{"compound": "Ba2DyTaO6", "space_group": "I4/m", "method": "a fit to the RPA's screening (on r2SCAN's bands)", "screening wave vector [Å⁻¹]": 1.39}
{"compound": "As1 H6 Si3", "space_group": "P-3", "method": "a fit to the RPA's screening (on r2SCAN's bands)", "screening wave vector [Å⁻¹]": 0.98}
{"compound": "wurtzite GaSb", "method": "a fit to the RPA's screening (on r2SCAN's bands)", "screening wave vector [Å⁻¹]": 1.16}
{"compound": "Al1 F19 H20 Mg5 O21 Zn14", "space_group": "P1", "method": "a fit to the RPA's screening (on r2SCAN's bands)", "screening wave vector [Å⁻¹]": 1.43}
{"compound": "Ge1 Os1 Se1", "space_group": "P2_1/c", "method": "a fit to the RPA's screening (on r2SCAN's bands)", "screening wave vector [Å⁻¹]": 1.40}
{"compound": "Ca1 Cl6 Cs2 Mg1", "space_group": "Fm-3m", "method": "a fit to the RPA's screening (on r2SCAN's bands)", "screening wave vector [Å⁻¹]": 1.29}
{"compound": "Ac1 N1 O2 Zr1", "space_group": "Pna2_1", "method": "a fit to the RPA's screening (on r2SCAN's bands)", "screening wave vector [Å⁻¹]": 1.43}
{"compound": "CsKAgTeBr", "space_group": "Cmc21", "method": "a fit to the RPA's screening (on r2SCAN's bands)", "screening wave vector [Å⁻¹]": 1.11}
{"compound": "Mo2 Te6 W1", "space_group": "Cmcm", "method": "a fit to the RPA's screening (on r2SCAN's bands)", "screening wave vector [Å⁻¹]": 1.30}
{"compound": "Mg2 S1 Se1", "space_group": "R-3m", "method": "a fit to the RPA's screening (on r2SCAN's bands)", "screening wave vector [Å⁻¹]": 1.26}
{"compound": "SiC", "space_group": "Cmc21", "method": "a fit to the RPA's screening (on r2SCAN's bands)", "screening wave vector [Å⁻¹]": 1.41}
{"compound": "O14 V2 W3", "space_group": "R-3m", "method": "a fit to the RPA's screening (on r2SCAN's bands)", "screening wave vector [Å⁻¹]": 1.25}
{"compound": "Bi12SnO20", "space_group": "I23", "method": "a fit to the RPA's screening (on r2SCAN's bands)", "screening wave vector [Å⁻¹]": 1.29}
{"compound": "Li1 Nb1 O2", "space_group": "P6_3/mmc", "method": "a fit to the RPA's screening (on r2SCAN's bands)", "screening wave vector [Å⁻¹]": 1.43}
{"compound": "Al1 La1 O6 Sr1 Ti1", "space_group": "R3", "method": "a fit to the RPA's screening (on r2SCAN's bands)", "screening wave vector [Å⁻¹]": 1.48}
{"compound": "Ag1 In1 Mg2 O4", "space_group": "P-3m1", "method": "a fit to the RPA's screening (on r2SCAN's bands)", "screening wave vector [Å⁻¹]": 1.34}
{"compound": "As2 Ca2 Cd2 Se2 Sr1", "space_group": "R-3m", "method": "a fit to the RPA's screening (on r2SCAN's bands)", "screening wave vector [Å⁻¹]": 1.21}
{"compound": "Cs1 Se3 Ta1", "space_group": "Cmc2_1", "method": "a fit to the RPA's screening (on r2SCAN's bands)", "screening wave vector [Å⁻¹]": 1.16}
{"compound": "Ag2Al2Te3Se", "space_group": "C2", "method": "a fit to the RPA's screening (on r2SCAN's bands)", "screening wave vector [Å⁻¹]": 1.17}
{"compound": "Li1 P1 Se1 Zn2", "space_group": "R3m", "method": "a fit to the RPA's screening (on r2SCAN's bands)", "screening wave vector [Å⁻¹]": 1.24}
{"compound": "SiAs2Te4", "space_group": "P42/m", "method": "a fit to the RPA's screening (on r2SCAN's bands)", "screening wave vector [Å⁻¹]": 1.13}
{"compound": "YIn3Se6", "space_group": "R3", "method": "a fit to the RPA's screening (on r2SCAN's bands)", "screening wave vector [Å⁻¹]": 1.20}
{"compound": "Al5 Cu2 Li3 S10", "space_group": "Pna2_1", "method": "a fit to the RPA's screening (on r2SCAN's bands)", "screening wave vector [Å⁻¹]": 1.24}
{"compound": "γ-Ge3N4", "method": "a fit to the RPA's screening (on r2SCAN's bands)", "screening wave vector [Å⁻¹]": 1.49}
{"compound": "Ag1 Na3 S6 Sn2", "space_group": "C2/m", "method": "a fit to the RPA's screening (on r2SCAN's bands)", "screening wave vector [Å⁻¹]": 1.25}
{"compound": "Ba3 Mg1 O8 Si2", "space_group": "P-3m1", "method": "a fit to the RPA's screening (on r2SCAN's bands)", "screening wave vector [Å⁻¹]": 1.41}
{"compound": "RaHfSe3", "space_group": "C2/m", "method": "a fit to the RPA's screening (on r2SCAN's bands)", "screening wave vector [Å⁻¹]": 1.20}
{"compound": "F4 Te1 W1", "space_group": "I4mm", "method": "a fit to the RPA's screening (on r2SCAN's bands)", "screening wave vector [Å⁻¹]": 1.21}
{"compound": "Ba8 O15", "space_group": "C2/m", "method": "a fit to the RPA's screening (on r2SCAN's bands)", "screening wave vector [Å⁻¹]": 1.39}
{"compound": "Pd3 Se4 Tl2", "space_group": "Fmmm", "method": "a fit to the RPA's screening (on r2SCAN's bands)", "screening wave vector [Å⁻¹]": 1.25}
{"compound": "Cd1 Ge1 N2", "space_group": "I-42d", "method": "a fit to the RPA's screening (on r2SCAN's bands)", "screening wave vector [Å⁻¹]": 1.40}
{"compound": "As18 H16 S22", "space_group": "P-1", "method": "a fit to the RPA's screening (on r2SCAN's bands)", "screening wave vector [Å⁻¹]": 1.19}